Formula & Space group & Method & Remark & Top optical phonon [cm-1] \\
\hline
B2 AuMg & Pm-3m & MACE-MPA-0 (machine-learned potential) & without LO-TO splitting & 184 \\